IrO2 (Pa-3), Cd substituting for Ir, 25% Cd
functional: r²SCAN
density of states within about 0.4 eV of the Fermi energy: 0.532 states/eV per atom

AgPS (Pnma), (100) surface, d<sub>slab</sub> = 17.7 Å
functional: HSE06
CBM depth below vacuum: 4.20 eV

InGa<sub>5</sub>PAs<sub>5</sub> (Cm)
functional: PBEsol
electron effective mass m*: 0.03 mₑ

CaGaI<sub>3</sub> (C2/m)
functional: PBEsol
ε<sub>s</sub>: 10.9